According to DD-PBE0, LuInGa2N4 [P3m1, No. 156] (at the lattice parameters of ScInGa2N4) has a theoretical min. direct gap of 2.151 eV.